Calculations on an O atom (bonded to 4 In at 2.11 to 2.20 Å) in a-InGaZnO₄ (cooling rate 3 K/ps) (defect-free, quenched sample 4) with LAK on r2SCAN geometries (remark: such values missed their lab check; a learned potential made the glass) yield a quadrupole coupling C_Q of ¹⁷O of -1.30 MHz.
Calculations on an O atom (bonded to 2 In, 1 Ga and 1 Zn; to 3 In and 1 Zn without the defect; 2.10 Å from the defect) at an O vacancy (charge +2; the missing O was bonded to 1 Ga and 2 Zn; nearest metals Zn at 2.0 Å, Ga at 2.1 Å, Zn at 2.3 Å, In at 3.5 Å and Ga at 3.6 Å) in amorphous 4:2:3 indium-gallium-zinc oxide with LAK on r2SCAN geometries (remark: such values missed their lab check; a learned potential made the glass) yield a quadrupole coupling C_Q of ¹⁷O of 3.10 MHz.